Zn2PBr [I-42d], -0.5% uniaxial strain along [001] | HSE06 | computed minimum direct band gap 2.892 eV
LiZnPO4 [I-4], +1% uniaxial strain along [100], other dimensions held | HSE06 | computed minimum direct band gap 7.104 eV